Nb2CN (space group C2/m), (100) surface, 6.7 Å film; GGA-PBE; mean distance to the nearest neighbour: 2.145 Å; distance between the film's outermost nuclei: 4.719 Å; shortest distance between two atoms: 2.047 Å
Pb2SSe (space group P4/mmm), (110) surface, 9.0 Å film; GGA-PBEsol; mean distance to the nearest neighbour: 2.909 Å; distance between the film's outermost nuclei: 5.995 Å; shortest distance between two atoms: 2.823 Å